Computed values

Q: What does r2SCAN+rVV10 give for CH4 on hydroxylated SrO-terminated tetragonal SrTiO3(001) with 3.3 μ2-OH (Sr–OH–Sr) and 3.3 lattice OH per nm² (molecularly adsorbed at 0.83 per nm²) (remark: the real surface's reconstruction is left out; the surface is metastable, as it has a lower form)?
A: The shortest nonbonded C···Sr distance between adsorbate C and surface Sr is 3.42 Å and the largest change in C-H bond length on adsorption is 0.006 Å.